{"formula": "MoRhPt", "sg": "I4mm", "xc": "DFT-r2SCAN", "atomic volume [A^3/atom]": 15}